According to r²SCAN, F_O–V_O in HfO2 in Pca2_1 (charge-state-specific ground-state geometry) (remark: not checked against measurements) has a V_rel (q = 0) of -0.9 Å3.

At the r2SCAN+rVV10 level, the reaction C3H8(g) → CH(CH3)2* + H* (dissociative adsorption; CH(CH3)2 goes to the Si atom and H to the C atom) at two bonded surface atoms (bare Si and bare C) on otherwise H-covered 4H-SiC(11-20) (1.07 nm² cell) shows a C-Si bond length of the newly formed bond in the product of 1.95 Å and a H-C bond length of the newly formed bond in the product of 1.10 Å.

At the transition-state theory on PBEsol level, a single Co adatom on Pd(100) (remark: the same calculation in r2SCAN+rVV10 missed its lab check on barriers; the prefactor is assumed, and may be tenfold off) shows a site-exchange rate per path with a top-layer atom, 25 °C of 390 s⁻¹, a site-exchange rate per path with a top-layer atom, 100 °C of 40000 s⁻¹, a site-exchange rate per path with a top-layer atom, 250 °C of 8e+06 s⁻¹ and a site-exchange rate per path with a top-layer atom, 400 °C of 1.5e+08 s⁻¹.

At the r2SCAN + a Boltzmann size-effect model level, AlB2-type MgB2 in P6/mmm (single-crystalline, (0001) top surface, in-plane current with I ⟂ [11-20], specularity parameter p = 0 at all surfaces) (remark: not checked against measurements; its bulk resistivity comes from a calculation that missed its lab check) shows an electrical resistivity at T = 295 K for a square cross-section interconnect line with 5 nm width of 22.8 μΩ-cm, an electrical resistivity at T = 295 K for a square cross-section interconnect line with 10 nm width of 15.2 μΩ-cm and an electrical resistivity at T = 295 K for a square cross-section interconnect line with 20 nm width of 11.0 μΩ-cm.

According to HSE06, F_O–V_Sn in rutile SnO2 in P4_2/mnm (charge -2, spin 1/2, about C1 symmetry, nucleus: O with 3 Sn at 2.07 to 2.08 Å, 2.63 Å from the atom with the most spin) has an atomic p spin population ρ_p (PAW sphere) of 0.056 electrons.

According to ωB97X-D3(BJ), gaseous NH2 (name: amino radical) has a N(center)–H(ligand) distance of 1.028 Å and a H-N-H bond angle of 103 deg.

At the HSE06 level, V_O–V_O in rhombohedral perovskite AlLaO3 (charge-state-specific ground-state geometry) (remark: rough, as the host's stress is far from linear; the supercell may bias an open shell's anisotropy; not checked against measurements) shows a min eig(P_ij), elastic dipole tensor, q = +1, E_F − E_VBM = 0 (positive for expansion) of -3.4 eV, a median eigenvalue of P_ij for q = +1 and E_F = E_v (positive = lattice expansion) of -1.2 eV and a largest elastic dipole eigenvalue at charge +1, Fermi energy at the valence-band maximum (positive if the lattice expands) of 0.3 eV.

At the transition-state theory with Eckart tunneling on r2SCAN-D4//ωB97X-D3(BJ) level, the oxidative addition reaction Pt(CH3)2(CO)2 + H2 → PtH2(CH3)2(CO)2 in the gas phase (remark: the same calculation in ωB97M-V missed its lab check on rates; may be far slower at low pressure) shows a log₁₀[k_∞(100 °C)/(cm³ molec⁻¹ s⁻¹)] of -27.6, a log₁₀[k_∞(200 °C)/(cm³ molec⁻¹ s⁻¹)] of -24.4, a log₁₀[k_∞(300 °C)/(cm³ molec⁻¹ s⁻¹)] of -22.2 and a log₁₀[k_∞(400 °C)/(cm³ molec⁻¹ s⁻¹)] of -20.7.